We ran r2SCAN on hexagonal Y3NiPt2Zn3 (space group #189) and found that its E_form is -0.84 eV/atom. We ran r2SCAN on orthorhombic PtAuGa2 (space group #26) and found that its E_form is -0.48 eV/atom. We ran r2SCAN+rVV10 on BaTeF (space group C2/m) and found that its E_form is -2.80 eV/atom. When rhombohedral PuSbCl6 (space group #148) is calculated with r2SCAN+rVV10, the E_form is -1.71 eV/atom.